## complex of NbH2Cl3 with AlH2Cl formed when NbHCl4 and AlH3 exchange ligands in the gas phase, multiplicity = 1
PW6B95-D3(BJ)//ωB97X-D3(BJ) results
remark: not checked against measurements
H_rel (298 K, separated reactants as zero): -164.1 kJ mol⁻¹

## intermediate of the gas-phase ligand exchange WO2Cl2 + Al(N(CH3)2)3 → WO2(N(CH3)2)Cl + Al(N(CH3)2)2Cl, spin singlet, original and newly formed bonds coexisting
PW6B95-D3(BJ)//ωB97X-D3(BJ) results
remark: not checked against measurements
H_rel (298 K, separated reactants as zero): -142.1 kJ mol⁻¹

## product complex of the gas-phase protolysis Al(CH3CH(CH3)O)(CH3)2 + CH3CH2OH → Al(CH3CH2O)(CH3)2 + CH3CH(CH3)OH, multiplicity = 1
PBE0-D3(BJ)//ωB97X-D3(BJ) results
remark: not checked against measurements
H_rel (298 K, separated reactants as zero): -87.0 kJ mol⁻¹

## ligand-transfer intermediate in the gas-phase reaction InF3 + SiH2I2 → InF2I + SiH2FI, spin singlet, new bonds made and old ones not yet broken, off-path
ωB97M-V//ωB97X-D3(BJ) results
remark: not checked against measurements
H_rel (298 K, separated reactants as zero): -72.9 kJ mol⁻¹

## product complex of the gas-phase ligand exchange Rh(C2H4)2(acac) + SiH2Cl2 → Rh(C2H4)2Cl + SiH2ClOC(CH3)(CHC(CH3)(O)), singlet; acac: acetylacetonate
PBE0-D3(BJ)//ωB97X-D3(BJ) results
remark: not checked against measurements
H_rel (298 K, separated reactants as zero): -35.2 kJ mol⁻¹

## the reactant complex of the gas-phase insertion SnCl2 + SiCl2 → Sn(SiCl3)Cl, singlet
r²SCAN-D4//ωB97X-D3(BJ) results
remark: not checked against measurements
H_rel (298 K, separated reactants as zero): -73.6 kJ mol⁻¹

## intermediate of the gas-phase ligand exchange Ru(C2H5)Cp(CO)2 + Al(CH3)3 → Ru(C2H5)(CH3)(CO)2 + Al(CH3)2Cp, spin singlet, original and newly formed bonds coexisting
PW6B95-D3(BJ)//ωB97X-D3(BJ) results
remark: not checked against measurements
H_rel (298 K, separated reactants as zero): 43.2 kJ mol⁻¹

## pre-reactive complex in the gas-phase reaction of HfF4 with CH3CH(CH3)OH forming Hf(CH3CH(CH3)O)F3 and HF, multiplicity = 1
PW6B95-D3(BJ)//ωB97X-D3(BJ) results
remark: not checked against measurements
H_rel (298 K, separated reactants as zero): -92.5 kJ mol⁻¹

## reactant complex of the gas-phase protolysis Ir(acac)(CO)2 + (CH3)2NNH2 → Ir(CH3N(CH3)NH)(CO)2 + Hacac, singlet; Hacac: acetylacetone (enol), acac: acetylacetonate
PW6B95-D3(BJ)//ωB97X-D3(BJ) results
remark: not checked against measurements
H_rel (298 K, separated reactants as zero): -24.5 kJ mol⁻¹

## reactant complex of the gas-phase ligand exchange Ti(N(CH3)2)2Cl2 + Al(CH3)3 → Ti(N(CH3)2)2(CH3)Cl + Al(CH3)2Cl, multiplicity = 1
PBE0-D3(BJ)//ωB97X-D3(BJ) results
remark: not checked against measurements
H_rel (298 K, separated reactants as zero): -72.4 kJ mol⁻¹

## reactant complex of the gas-phase abstraction Al(CH3CH(CH3)O)(CH3)2 + NH2 → Al(CH3CH(CH3)O)(CH2)(CH3) + NH3, spin-1/2 state
r²SCAN-D4//ωB97X-D3(BJ) results
remark: not checked against measurements
H_rel (298 K, separated reactants as zero): -132.2 kJ mol⁻¹

## entrance-channel complex of the gas-phase MoO(CH3)3Cl + Al(CH3)3 → MoO(CH3)4 + Al(CH3)2Cl exchange reaction, multiplicity = 1
PW6B95-D3(BJ)//ωB97X-D3(BJ) results
remark: not checked against measurements
H_rel (298 K, separated reactants as zero): -60.3 kJ mol⁻¹